Calculated properties

compound, space group, system, theory, result
Ti8CuSb2, No. 12, Mössbauer signal from 121Sb nuclei, r2SCAN meta-GGA, δ(Sb) relative to InSb 2.37 mm/s; quadrupolar coupling constant at the Sb nucleus 1.84 mm/s; zz component of the Sb electric-field-gradient tensor in its principal axis system -4.19 ×10²¹ V/m²; (Vxx − Vyy)/Vzz at the Sb site 0.95
Li2Sr8B20O36(B2O5)(OH)2, No. 2, -, r2SCAN meta-GGA, effective mass of electrons 1.00 m_e
ZrPtSb, Pnma, -, r2SCAN meta-GGA, zz component of the Zr electric-field-gradient tensor in its principal axis system 3.59 ×10²¹ V/m²; (Vxx − Vyy)/Vzz at the Zr site 0.73; Zr quadrupolar coupling constant CQ (absolute value) 15.3 MHz; highest nuclear quadrupole resonance frequency of zirconium 4.23 MHz; zz component of the Sb electric-field-gradient tensor in its principal axis system 11.6 ×10²¹ V/m²; (Vxx − Vyy)/Vzz at the Sb site 0.27
CePt2Al2, No. 129, -, r2SCAN meta-GGA, ⟨V_Bader⟩(Ce) 20.3 Å^3; ⟨V_Bader⟩(Pt) 30.3 Å^3; ⟨V_Bader⟩(Al) 7.1 Å^3
MgZrCr, P4/nmm, -, r2SCAN meta-GGA, ⟨V_Bader⟩(Mg) 18.7 Å^3; ⟨V_Bader⟩(Zr) 24.1 Å^3; ⟨V_Bader⟩(Cr) 16.3 Å^3
MnFeSe4, No. 10, -, r2SCAN+rVV10, formation energy per atom -0.46 eV atom⁻¹
MnTh3N6, No. 36, -, r2SCAN meta-GGA, size of the spin moment per manganese atom with spin-orbit interaction included 0.91 Bohr magnetons; total spin mag. moment incl. SO coupling 1.01 μB per formula unit
CsLiPtBr6, No. 149, -, r2SCAN with spin–orbit coupling, electronic band gap at the r2SCAN+SOC level 1.85 eV
TlAgV2O6, No. 15, -, r2SCAN meta-GGA, incompressibility 45 GPa
Sc4CS3, No. 139, -, r2SCAN meta-GGA, C11 268 GPa; C12 40.4 GPa; C13 41.6 GPa; C33 220 GPa; C44 65.5 GPa; C66 70.2 GPa
Li4RhO4, No. 2, -, r2SCAN meta-GGA, ⟨V_Bader⟩(Li) 3.1 Å^3; ⟨V_Bader⟩(Rh) 11.3 Å^3; ⟨V_Bader⟩(O) 16.8 Å^3
hP12-tungsten diboride, -, -, r2SCAN meta-GGA, ⟨V_Bader⟩(W) 12.4 Å^3; ⟨V_Bader⟩(B) 7.5 Å^3